Simulation summary

| Formula | Method | Remark | Thermochemical threshold energy at 0 K [eV] |
|---|---|---|---|
| gas-phase EI fragmentation PHF$_2$ + e⁻ → [PHF]⁺ + F + 2e⁻ | CCSD(T)//ωB97X-D3(BJ) | not checked against measurements | 14.52 |
| the gas-phase ion-pair formation e⁻ + FeCpH(CO)2 → FeH(CO)2⁺ + Cp⁻ + e⁻ | PBE0-D3(BJ)//ωB97X-D3(BJ) | not checked against measurements; a ground state's spin is unsure; a structure keeps a stray imaginary mode | 9.64 |
| gas-phase ion-pair formation e⁻ + SbH2(SMe) → SbH(SMe)⁺ + H⁻ + e⁻ | PBE0-D3(BJ)//ωB97X-D3(BJ) | not checked against measurements | 9.41 |
| gas-phase dissociative ionization e⁻ + RhMeF2 → RhF2 + CH3⁺ + 2 e⁻ | r2SCAN-D4//ωB97X-D3(BJ) | not checked against measurements | 12.24 |
| gas-phase ion-pair formation e⁻ + ZrCpF → ZrCp⁺ + F⁻ + e⁻ | ωB97M-V//ωB97X-D3(BJ) | not checked against measurements | 8.94 |
| gas-phase dissociative electron attachment e⁻ + Ni(MeCp)(OH) → Ni(MeCp) + OH⁻ | PBE0-D3(BJ)//ωB97X-D3(BJ) | not checked against measurements | 2.52 |
| gas-phase dissociative ionization e⁻ + InF3(NHMe2) → InF3 + HNMe2⁺ + 2 e⁻ | PBE0-D3(BJ)//ωB97X-D3(BJ) | not checked against measurements | 9.67 |
| gas-phase dissociative ionization e⁻ + ZnH(iPr) → ZnH + iPr⁺ + 2 e⁻ | B2GP-PLYP-D3(BJ)//ωB97X-D3(BJ) | not checked against measurements | 9.96 |
| PF$_3$⁻ formation from gaseous Ru(PF$_3$)$_3$ by electron-induced ion-pair dissociation, leaving Ru(PF$_3$)$_2$⁺ | PBE0-D3(BJ)//ωB97X-D3(BJ) | not checked against measurements; a ground state's spin is unsure | 9.08 |
| reaction Co(CO)$_2$(NO)(N$_2$)(g) + e⁻ → Co(CO)$_2$(NO)⁺(g) + N$_2$(g) + 2e⁻ | PBE0-D3(BJ)//ωB97X-D3(BJ) | not checked against measurements | 8.14 |
| gas-phase ion-pair formation e⁻ + Mo(MeCp)(CO)2 → Mo(MeCp)(CO)⁻ + CO⁺ + e⁻ | r2SCAN-D4//ωB97X-D3(BJ) | not checked against measurements; a ground state's spin is unsure | 15.34 |
| gas-phase EI fragmentation AlH$_2$F + e⁻ → [AlH$_2$]⁺ + F + 2e⁻ | ωB97M-V//ωB97X-D3(BJ) | not checked against measurements | 13.79 |